Computed values

[HISS] SnB2O3F2 [P31m, #157], 2D form, 1 layer thick (remark: doubtful): EA = 6.44 eV